Simulation summary

crystal  symmetry  theory  result
SrLaPd2As2  P-3m1, #164  DFT-r2SCAN  C11 162 GPa; C12 90.8 GPa; C13 38.7 GPa; C33 112 GPa; C44 32.5 GPa; C14 -4.2 GPa
Pr2USe5  Pnma, #62  r²SCAN+rVV10  C44 40.8 GPa; C55 33.7 GPa; C66 36.7 GPa